First-principles data

When orthorhombic CsPbSb in Imm2 (temperature: 600, doping: 20) is calculated with r2SCAN, the two-signed S(600 K) is 692 μV K⁻¹ and the ratio of best-axis to polycrystalline power factor (p-type) is 2.98.

We ran Boltzmann transport in two models of scattering (r2SCAN's bands fitted to HSE06's, with spin-orbit coupling) on hexagonal Li₄SrBi₂ in P6₃/mmc (temperature: 600, bands: hse06, doping: 20) and found that its two-signed S(600 K) is 0 μV K⁻¹.

We ran r2SCAN on orthorhombic FeSe₂ (temperature: 600, doping: 21) and found that its two-signed S(600 K) is 0 μV K⁻¹.

When Ti3Se2S4 in C2/m (temperature: 600, bands: hse06, doping: 21) is calculated with Boltzmann transport in two models of scattering (r2SCAN's bands fitted to HSE06's, with spin-orbit coupling), the two-signed S(600 K) is 0 μV K⁻¹.